{"compound": "bcc Mo", "system": "vacancy-assisted diffusion of substitutional indium on molybdenum sites, path: the lowest for long-range travel", "method": "r2SCAN", "remark": "the same calculation in PBEsol missed its lab check", "migration volume (positive if pressure raises the barrier) [Å³]": 0.4, "slope of the migration barrier with tensile biaxial strain in the (110) plane (minimum over orientations) [meV/%]": -60, "slope of the migration barrier with tensile biaxial strain in the (110) plane (maximum over orientations) [meV/%]": 60, "slope of the migration barrier with tensile strain under uniaxial stress along [100] (minimum over orientations) [meV/%]": -8, "slope of the migration barrier with tensile strain under uniaxial stress along [100] (maximum over orientations) [meV/%]": 6}
{"compound": "α-Al", "system": "vacancy-assisted diffusion of substitutional ruthenium on aluminum sites, path: the lowest for long-range travel", "method": "RPBE", "remark": "a rival form or path lies close; the same calculation in PBEsol missed its lab check", "migration volume (positive if pressure raises the barrier) [Å³]": 11.2, "slope of the migration barrier with tensile biaxial strain in the (111) plane (minimum over orientations) [meV/%]": -63, "slope of the migration barrier with tensile biaxial strain in the (111) plane (maximum over orientations) [meV/%]": -51, "slope of the migration barrier with tensile strain under uniaxial stress along [100] (minimum over orientations) [meV/%]": -33, "slope of the migration barrier with tensile strain under uniaxial stress along [100] (maximum over orientations) [meV/%]": -7}
{"compound": "Ag", "space_group": "Fm-3m", "system": "B migration by the interstitial mechanism, path: the lowest for long-range travel", "method": "RPBE", "remark": "a doubtful electronic state; the same calculation in PBEsol missed its lab check", "migration volume (positive if pressure raises the barrier) [Å³]": 4.3, "slope of the migration barrier with tensile biaxial strain in the (111) plane (minimum over orientations) [meV/%]": -99, "slope of the migration barrier with tensile biaxial strain in the (111) plane (maximum over orientations) [meV/%]": 52, "slope of the migration barrier with tensile strain under uniaxial stress along [100] (minimum over orientations) [meV/%]": -27, "slope of the migration barrier with tensile strain under uniaxial stress along [100] (maximum over orientations) [meV/%]": 45}
{"compound": "bixbyite In₂O₃", "system": "vacancy-assisted diffusion of substitutional zinc on indium sites, path: the lowest for long-range travel, charge -4", "method": "r2SCAN", "remark": "the pair may not be bound; a rival form or path lies close; not checked against measurements", "migration volume (positive if pressure raises the barrier) [Å³]": 3.1, "slope of the migration barrier with tensile biaxial strain in the (001) plane (minimum over orientations) [meV/%]": -112, "slope of the migration barrier with tensile biaxial strain in the (001) plane (maximum over orientations) [meV/%]": 107, "slope of the migration barrier with tensile strain under uniaxial stress along [110] (minimum over orientations) [meV/%]": -78, "slope of the migration barrier with tensile strain under uniaxial stress along [110] (maximum over orientations) [meV/%]": 81}
{"compound": "diamond cubic Si", "system": "Hfᵢ diffusion, path: the lowest for long-range travel, charge 0", "method": "PBEsol", "remark": "a change of spin could lower the barrier; the same calculation in r2SCAN missed its lab check", "migration volume (positive if pressure raises the barrier) [Å³]": 9.3, "slope of the migration barrier with tensile biaxial strain in the (001) plane (minimum over orientations) [meV/%]": -78, "slope of the migration barrier with tensile biaxial strain in the (001) plane (maximum over orientations) [meV/%]": -41, "slope of the migration barrier with tensile strain under uniaxial stress along [110] (minimum over orientations) [meV/%]": -104, "slope of the migration barrier with tensile strain under uniaxial stress along [110] (maximum over orientations) [meV/%]": 32}
{"compound": "HfSiO₄", "space_group": "No. 141", "system": "Asᵢ diffusion, path: the lowest for long-range travel along one line, charge -1", "method": "r2SCAN", "remark": "a rival form or path lies close; not checked against measurements", "migration volume (positive if pressure raises the barrier) [Å³]": 0.0, "slope of the migration barrier with tensile biaxial strain in the (001) plane [meV/%]": -109, "slope of the migration barrier with tensile strain under uniaxial stress along [100] (minimum over orientations) [meV/%]": -127, "slope of the migration barrier with tensile strain under uniaxial stress along [100] (maximum over orientations) [meV/%]": 23}
{"compound": "zinc-blende SiC", "system": "vacancy-assisted diffusion of substitutional nitrogen on silicon sites, path: the lowest for long-range travel, charge -1", "method": "HSE06", "remark": "a rival form or path lies close; not checked against measurements", "migration volume (positive if pressure raises the barrier) [Å³]": 9.3, "slope of the migration barrier with tensile biaxial strain in the (001) plane (minimum over orientations) [meV/%]": -244, "slope of the migration barrier with tensile biaxial strain in the (001) plane (maximum over orientations) [meV/%]": -82, "slope of the migration barrier with tensile strain under uniaxial stress along [110] (minimum over orientations) [meV/%]": -252, "slope of the migration barrier with tensile strain under uniaxial stress along [110] (maximum over orientations) [meV/%]": 165}
{"compound": "ordered Hf₀.₅Zr₀.₅O₂", "space_group": "No. 7", "system": "Pdᵢ diffusion, an ordered alloy, path: the lowest for long-range travel along one line, charge 0", "method": "HSE06", "remark": "a rival form or path lies close; not checked against measurements", "migration volume (positive if pressure raises the barrier) [Å³]": 4.0, "slope of the migration barrier with tensile biaxial strain in the (001) plane [meV/%]": -167, "slope of the migration barrier with tensile strain under uniaxial stress along [100] [meV/%]": -74}
{"compound": "anatase (TiO₂)", "system": "Clᵢ diffusion, path: the lowest for long-range travel within one plane, charge +1", "method": "HSE06", "remark": "a rival form or path lies close; a loosely converged saddle; not checked against measurements", "migration volume (positive if pressure raises the barrier) [Å³]": 4.0, "slope of the migration barrier with tensile biaxial strain in the (001) plane [meV/%]": 5, "slope of the migration barrier with tensile strain under uniaxial stress along [100] (minimum over orientations) [meV/%]": -149, "slope of the migration barrier with tensile strain under uniaxial stress along [100] (maximum over orientations) [meV/%]": 153}
{"compound": "fcc Au", "system": "vacancy-assisted diffusion of substitutional vanadium on gold sites, path: the lowest for long-range travel", "method": "RPBE", "remark": "the same calculation in PBEsol missed its lab check", "migration volume (positive if pressure raises the barrier) [Å³]": 4.0, "slope of the migration barrier with tensile biaxial strain in the (111) plane (minimum over orientations) [meV/%]": -20, "slope of the migration barrier with tensile biaxial strain in the (111) plane (maximum over orientations) [meV/%]": -15, "slope of the migration barrier with tensile strain under uniaxial stress along [100] (minimum over orientations) [meV/%]": -53, "slope of the migration barrier with tensile strain under uniaxial stress along [100] (maximum over orientations) [meV/%]": 23}
{"compound": "HfO₂", "space_group": "No. 29", "system": "vacancy-assisted diffusion of substitutional sulfur on oxygen sites, path: the lowest for long-range travel along one line, charge +2", "method": "PBEsol", "remark": "a rival form or path lies close; not checked against measurements", "migration volume (positive if pressure raises the barrier) [Å³]": 4.6, "slope of the migration barrier with tensile biaxial strain in the (001) plane [meV/%]": -179, "slope of the migration barrier with tensile strain under uniaxial stress along [100] [meV/%]": -80}
{"compound": "cubic Sc₂O₃", "system": "Bᵢ diffusion, path: the lowest for long-range travel, charge +3", "method": "r2SCAN", "remark": "a rival form or path lies close; not checked against measurements", "migration volume (positive if pressure raises the barrier) [Å³]": -2.3, "slope of the migration barrier with tensile biaxial strain in the (001) plane (minimum over orientations) [meV/%]": -78, "slope of the migration barrier with tensile biaxial strain in the (001) plane (maximum over orientations) [meV/%]": 112, "slope of the migration barrier with tensile strain under uniaxial stress along [110] (minimum over orientations) [meV/%]": -39, "slope of the migration barrier with tensile strain under uniaxial stress along [110] (maximum over orientations) [meV/%]": 107}